Cu3Au-type SnPt₃ was studied in HISS (remark: without LO-TO splitting), where its highest zone-center phonon frequency equals 181 cm⁻¹. Within EAM (force field), AgW₅ (#65) ((001) biaxial strain, ε = -1%) (remark: without LO-TO splitting) is found to have a highest zone-center phonon frequency of 229 cm⁻¹. Within BLYP, KBrF₂ (#194) (constrained to the RbBrF₂ lattice) (remark: doubtful: it relaxed to a cell whose proportions differ from the given one's by over 8%; without LO-TO splitting) is found to have a highest zone-center phonon frequency of 458 cm⁻¹. MgVRh2 (P4/mmm) was studied in r2SCAN (remark: without LO-TO splitting), where its highest zone-center phonon frequency equals 310 cm⁻¹. Within r2SCAN+D3(BJ), TaNaOCl₄ (#5) (remark: without LO-TO splitting) is found to have a highest zone-center phonon frequency of 528 cm⁻¹. W₃VCN₃ (#187) was studied in PET-OMAD-S (machine-learned potential) (remark: without LO-TO splitting), where its highest zone-center phonon frequency equals 685 cm⁻¹. Within PET-MAD-S 1.6 (machine-learned potential), GaB₃Sb₃As (#25) (remark: without LO-TO splitting) is found to have a highest zone-center phonon frequency of 611 cm⁻¹. Au₃Co (#166) was studied in PET-OMat-S (machine-learned potential) (remark: without LO-TO splitting), where its highest zone-center phonon frequency equals 215 cm⁻¹.